Zn2Al2O5 in Ima2, No. 46 was studied in rigid-ion Morse (force field) (remark: without LO-TO splitting), where its maximum zone-center phonon frequency (no LO-TO splitting) equals 913 cm-1.